Simulation summary

a-InGaZnO₄ at a low density of 5.53 g/cm³, Zn atom (bonded to 4 O at 1.91 to 2.12 Å), defect-free, quenched sample 3
functional: DFT (r2SCAN)
remark: such values missed their lab check; a learned potential made the glass
nuclear quadrupole coupling constant C_Q of ⁶⁷Zn: 22.8 MHz
asymmetry parameter η of the electric field gradient tensor: 0.45